DFT results

AlFe2Pd8(100) surface (C2/m), film thickness 6.6 Å by HSE06 (remark: doubtful: it includes the strain energy of another functional's geometry) => surface energy 1.65 J/m^2
Heusler AlCo2Ta, Sr substituting for Ta, 1 out of 8 by PBEsol+DMFT => max. long-lived d moment (PM state) 0.539 μB, highest instantaneous on-site magnetic moment of the d electrons 1.469 μB